compound, method, remark, GB energy [J m-2]
70.5° [110] (0 0 1)/(-2 2 1) asymmetric tilt grain boundary in CsCl-type RuAl, GGA-PBEsol, not checked against measurements, 1.25